We ran r²SCAN shifted to the HSE06 gap on ordered K0.5Na0.5AlH4 (R-3m) and found that its onset of direct absorption at 1 per μm is 6.37 eV, its calculated onset above band gap is 0.43 eV, its onset of direct absorption at 10 per μm is 6.57 eV, its direct absorption at 589 nm is 0.00 per μm and its efficiency of an ideal solar cell 0.5 μm thick by direct absorption is 0.0 %.
We ran r²SCAN shifted to the HSE06 gap on Na2Tm2US6 (C2/m) (remark: 4f levels left out) and found that its onset of direct absorption at 1 per μm is 2.89 eV, its calculated onset above band gap is 0.09 eV, its onset of direct absorption at 10 per μm is 4.57 eV, its direct absorption at 589 nm is 0.00 per μm and its efficiency of an ideal solar cell 0.5 μm thick by direct absorption is 3.2 %.
We ran r²SCAN+rVV10 shifted to the HSE06 gap on C15H15NO3 (P21) and found that its onset of direct absorption at 1 per μm is 5.14 eV, its calculated onset above band gap is 0.03 eV, its onset of direct absorption at 10 per μm is 5.80 eV, its direct absorption at 589 nm is 0.00 per μm and its efficiency of an ideal solar cell 0.5 μm thick by direct absorption is 0.0 %.
When Rb4NaI5 (R-3m) is calculated with r²SCAN shifted to the HSE06 gap+SOC, the onset of direct absorption at 1 per μm is 4.50 eV, the calculated onset above band gap is 0.03 eV, the onset of direct absorption at 10 per μm is 5.53 eV, the direct absorption at 589 nm is 0.00 per μm and the efficiency of an ideal solar cell 0.5 μm thick by direct absorption is 0.0 %.
When La6ZnGe2S14 (P3) is calculated with r²SCAN shifted to the HSE06 gap, the onset of direct absorption at 1 per μm is 3.22 eV, the calculated onset above band gap is 0.37 eV, the onset of direct absorption at 10 per μm is 3.50 eV, the direct absorption at 589 nm is 0.00 per μm and the efficiency of an ideal solar cell 0.5 μm thick by direct absorption is 2.9 %.
We ran r²SCAN+rVV10 shifted to the HSE06 gap on C4H8B8N2 (C2/c) and found that its onset of direct absorption at 1 per μm is 5.83 eV, its calculated onset above band gap is 0.17 eV, its onset of direct absorption at 10 per μm is 5.89 eV, its direct absorption at 589 nm is 0.00 per μm and its efficiency of an ideal solar cell 0.5 μm thick by direct absorption is 0.0 %.
We ran r²SCAN shifted to the HSE06 gap on AgMgF4 (P21/c) and found that its onset of direct absorption at 1 per μm is 2.84 eV, its calculated onset above band gap is 0.01 eV, its onset of direct absorption at 10 per μm is 3.04 eV, its direct absorption at 589 nm is 0.00 per μm and its efficiency of an ideal solar cell 0.5 μm thick by direct absorption is 6.2 %.
When BiGeF7 (P21) is calculated with r²SCAN shifted to the HSE06 gap+SOC, the onset of direct absorption at 1 per μm is 5.59 eV, the calculated onset above band gap is 0.20 eV, the onset of direct absorption at 10 per μm is 5.81 eV, the direct absorption at 589 nm is 0.00 per μm and the efficiency of an ideal solar cell 0.5 μm thick by direct absorption is 0.0 %.
We ran r²SCAN shifted to the HSE06 gap+SOC on Fr3PaF8 (I4/mmm) and found that its onset of direct absorption at 1 per μm is 6.43 eV, its calculated onset above band gap is 0.02 eV, its onset of direct absorption at 10 per μm is 6.61 eV, its direct absorption at 589 nm is 0.00 per μm and its efficiency of an ideal solar cell 0.5 μm thick by direct absorption is 0.0 %.
We ran r²SCAN+rVV10 shifted to the HSE06 gap on DyAg(C2O4)(SO4)·H2O (C2/m) (remark: 4f levels left out) and found that its onset of direct absorption at 1 per μm is 4.66 eV, its calculated onset above band gap is 0.03 eV, its onset of direct absorption at 10 per μm is 4.84 eV, its direct absorption at 589 nm is 0.00 per μm and its efficiency of an ideal solar cell 0.5 μm thick by direct absorption is 0.0 %.
We ran r²SCAN shifted to the HSE06 gap on Rb2AgBrF8 (Immm) and found that its onset of direct absorption at 1 per μm is 4.72 eV, its calculated onset above band gap is 1.87 eV, its onset of direct absorption at 10 per μm is 4.79 eV, its direct absorption at 589 nm is 0.00 per μm and its efficiency of an ideal solar cell 0.5 μm thick by direct absorption is 0.1 %.
When Rb2CuClF3 (Aea2) is calculated with r²SCAN shifted to the HSE06 gap, the onset of direct absorption at 1 per μm is 5.08 eV, the calculated onset above band gap is 0.48 eV, the onset of direct absorption at 10 per μm is 5.08 eV, the direct absorption at 589 nm is 0.00 per μm and the efficiency of an ideal solar cell 0.5 μm thick by direct absorption is 0.0 %.